First-principles data

Na6CTe (R-3m) | AM05 | enthalpy of formation 0.2 eV atom⁻¹
cubic perovskite cadmium metatitanate | r2SCAN | enthalpy of formation -2.4 eV atom⁻¹ [experiment: CdTiO3 (α): formation enthalpy = -294.42 kcal/mol (298 K)]
IrOTe (P3m1) | PBE+rVV10L | enthalpy of formation 0.0 eV atom⁻¹
germanium carbide (GeC) (P6<sub>3</sub>/mmc) | vdW-DF-cx (remark: doubtful: it includes the strain energy of another functional's geometry) | enthalpy of formation 1.2 eV atom⁻¹